Calculations on a shorted FeCAP made of (001)-oriented Pca21 Hf₀.₅Zr₀.₅O₂ and (111)-oriented, titanium-terminated TiN electrodes (8 cation planes thick, ordered alloy, rock-salt TiN strained to fit the film, abrupt single-domain model, polarization counted from cubic fluorite, with 1/2 O removed and 1/2 N added for each outermost cation at its top interface, at the bottom electrode) with r2SCAN+rVV10 (remark: this method missed its lab check; includes any change in the interface's bonding) yield a change in electron Schottky barrier height on polarization reversal (P away from minus toward the electrode) of 0.59 eV and an effective interfacial screening length of 0.054 Å.
Calculations on a shorted capacitor of polar (Pca21) Hf0.5Zr0.5O2 (001) between W(110) electrodes (8 cation planes thick, ordered alloy, bcc W strained to fit the film, abrupt single-domain model, polarization counted from cubic fluorite, with Ru in place of the metal of the electrode's first plane at its top interface, at the top electrode) with LDA on r2SCAN+rVV10 geometries (remark: the same calculation in r2SCAN+rVV10 missed its lab check; an electrode reconstructed; includes any change in the interface's bonding) yield a change in electron Schottky barrier height on polarization reversal (P away from minus toward the electrode) of -0.49 eV.